{"compound": "Ti3Se", "space_group": "I-4, No. 82", "method": "r2SCAN", "width of hyperbolic range [eV]": 0.00, "mean interband ε2 from 800 to 2500 nm": 43}
{"compound": "La2LuSe3", "space_group": "P-3m1, No. 164", "method": "r²SCAN+rVV10", "formation energy [eV per atom]": -2.12}
{"compound": "K2Pd(SeO4)2", "space_group": "P-1, No. 2", "method": "r2SCAN", "formation energy [eV per atom]": -1.12}
{"compound": "V4ZnC2P", "space_group": "P-6m2, No. 187", "method": "r2SCAN", "elastic constant (C11) [GPa]": 376, "elastic constant (C12) [GPa]": 91.5, "elastic constant (C13) [GPa]": 114, "elastic constant (C33) [GPa]": 321, "elastic constant (C44) [GPa]": 140}
{"compound": "Ce3Ir2B2N3", "space_group": "I4/mmm, No. 139", "method": "r2SCAN", "states at Fermi level with spin-orbit coupling [per eV per atom]": 0.54}
{"compound": "Li2CuFeO4", "space_group": "P2/m, No. 10", "method": "r²SCAN+U shifted to the HSE06 gap", "refractive index at 589 nm (perpendicular to the ab plane)": 2.53, "refractive index at 589 nm (along b)": 2.79, "refractive index at 589 nm (along a)": 2.91}
{"compound": "Y2Pd3P", "space_group": "Fmmm, No. 69", "method": "r2SCAN", "interband ε2 (0.5 eV)": 48, "interband ε2 (0.75 eV)": 40, "interband ε2 (1 eV)": 33, "interband ε2 (1.25 eV)": 30, "interband ε2 (1.5 eV)": 25, "interband ε2 (2 eV)": 20}
{"compound": "SrLu2O4", "space_group": "Cmcm, No. 63", "method": "HSE06", "calculated band gap [eV]": 4.70}
{"compound": "Ti2Nb", "space_group": "Pmmn, No. 59", "method": "r2SCAN", "field gradient Vzz (Nb) [×10²¹ V/m²]": -4.76, "field gradient's asymmetry (Nb)": 0.54, "quadrupole coupling size (Nb) [MHz]": 36.8, "highest NQR line (Nb) [MHz]": 5.99}
{"compound": "Hf2TaAg", "space_group": "P4/mmm, No. 123", "method": "r2SCAN", "mean Bader charge (Hf) [e]": 0.92, "mean Bader charge (Ta) [e]": -0.73, "mean Bader charge (Ag) [e]": -1.11}
{"compound": "K3TlS3", "space_group": "C2/m, No. 12", "method": "HSE06", "calculated least direct gap [eV]": 2.87, "calculated band gap with spin-orbit coupling [eV]": 2.86, "calculated least direct gap with spin-orbit coupling [eV]": 2.86}
{"compound": "BaGaON", "space_group": "Pca21, No. 29", "method": "r2SCAN", "energy above hull [meV/atom]": 68, "cohesive energy [eV/atom]": 4.77, "density [g/cm³]": 6.08}
{"compound": "TiAsSe", "space_group": "Immm, No. 71", "method": "r2SCAN", "field gradient Vzz (Ti) [×10²¹ V/m²]": -1.86, "field gradient's asymmetry (Ti)": 0.84, "quadrupole coupling size (Ti) [MHz]": 11.1, "highest NQR line (Ti) [MHz]": 2.20, "field gradient Vzz (As) [×10²¹ V/m²]": 18.3, "field gradient's asymmetry (As)": 0.35}
{"compound": "Ag2ZnPdF6", "space_group": "P21/c, No. 14", "method": "r2SCAN", "elastic constant (C11) [GPa]": 99.8, "elastic constant (C12) [GPa]": 71.8, "elastic constant (C13) [GPa]": 63.2, "elastic constant (C22) [GPa]": 99.2, "elastic constant (C23) [GPa]": 53.3, "elastic constant (C33) [GPa]": 80.6}
{"compound": "La3GeN", "space_group": "P4/mbm", "method": "r²SCAN+rVV10", "site moments (Ge) [μB]": -0.04}
{"compound": "Zr5BSb3", "space_group": "P63/mcm", "method": "r2SCAN", "field gradient Vzz (B) [×10²¹ V/m²]": 0.57, "field gradient's asymmetry (B)": 0.00, "quadrupole coupling size (B) [MHz]": 0.564, "highest NQR line (B) [MHz]": 0.282, "field gradient Vzz (Sb) [×10²¹ V/m²]": -13.1, "field gradient's asymmetry (Sb)": 0.74}
{"compound": "BaScBi2", "space_group": "C2/m", "method": "r²SCAN+rVV10", "reflectance (450 nm) [%]": 38, "reflectance (550 nm) [%]": 42, "reflectance (633 nm) [%]": 42, "reflectance (650 nm) [%]": 42}
{"compound": "PuOsB2", "space_group": "Pnma, No. 62", "method": "r2SCAN", "elastic constant (C11) [GPa]": 352, "elastic constant (C12) [GPa]": 105, "elastic constant (C13) [GPa]": 157, "elastic constant (C22) [GPa]": 433, "elastic constant (C23) [GPa]": 137, "elastic constant (C33) [GPa]": 397}
{"compound": "Hf2MoIr", "space_group": "P4/mmm, No. 123", "method": "r2SCAN", "calculated band gap with spin-orbit coupling [eV]": 0.00}
{"compound": "BaScSe2", "space_group": "R-3m, No. 166", "method": "r²SCAN+rVV10", "resistivity times mean free path along worst axis [×10⁻¹⁶ Ω m²]": 20.8}
{"compound": "Ra2AcOsO6", "space_group": "Fm-3m", "method": "r2SCAN", "mean Bader basin volume (Ra) [Å³]": 27.3, "mean Bader basin volume (Ac) [Å³]": 19.9, "mean Bader basin volume (Os) [Å³]": 10.6, "mean Bader basin volume (O) [Å³]": 14.1}
{"compound": "Y3Cu2Al", "space_group": "P4/mmm, No. 123", "method": "r2SCAN", "plasma frequency [eV]": 3.49, "rms Fermi velocity [×10⁵ m/s]": 3.95, "resistivity times mean free path [×10⁻¹⁶ Ω m²]": 17.6, "lowest plasma frequency [eV]": 3.03, "highest plasma frequency [eV]": 3.70, "resistivity times mean free path along best axis [×10⁻¹⁶ Ω m²]": 16.1}
{"compound": "Mn2PtAuSb2", "space_group": "R3m, No. 160", "method": "r2SCAN", "nearest neighbours (Mn–Pt) [Å]": 2.66, "nearest neighbours (Pt–Sb) [Å]": 2.69, "nearest neighbours (Mn–Au) [Å]": 2.75}
{"compound": "Y2CuSn6", "space_group": "Cmmm, No. 65", "method": "r2SCAN", "bulk modulus [GPa]": 66}